r2SCAN meta-GGA gives Ti2RuOs [Fm-3m] (remark: doubtful: it includes the strain energy of another functional's geometry) a formation energy of -0.81 eV/atom.
DFT (PBEsol) predicts that Zr4Co7Si6 [Im-3m] has a formation energy of -0.88 eV/atom.
SevenNet-0 (machine-learned potential) predicts that a sheet of W3Se5S has a formation energy of -0.68 eV/atom.
r2SCAN meta-GGA gives ordered Na0.5Li0.5CaHSiO4 [P1] (remark: doubtful: it includes the strain energy of another functional's geometry) a formation energy of -2.67 eV/atom.
MACE-MPA-0 (machine-learned potential) predicts that AlB3As4 [P-43m] has a formation energy of 0.08 eV/atom.
r2SCAN meta-GGA gives TaCrN2 [P-6] (remark: doubtful: it includes the strain energy of another functional's geometry) a formation energy of -0.83 eV/atom.
DFT (PBEsol) predicts that ordered Sn0.125Ge0.125Si0.75O2 [C2] has a formation energy of -2.54 eV/atom.
SevenNet-l3i5 (machine-learned potential) predicts that Mg2Sn2As3 [R3m] has a formation energy of -0.22 eV/atom.
DFT (PBE) predicts that B2 ScCd [Pm-3m] (remark: doubtful: it includes the strain energy of another functional's geometry) has a formation energy of -0.28 eV/atom.
Measurements on Ge3N4 (phase not stated) find a formation enthalpy of -15.1 kcal/mol (298 K). DFT-LDA predicts that Ge3N4 [I-43d] has a formation energy of -0.42 eV/atom.
PET-MAD-S 1.6 (machine-learned potential) predicts that B2NP [R3m] has a formation energy of -0.33 eV/atom.
PET-OMAD-S+D3(BJ) (machine-learned potential) gives AlB3Sb4 [P-43m] a formation energy of 0.42 eV/atom.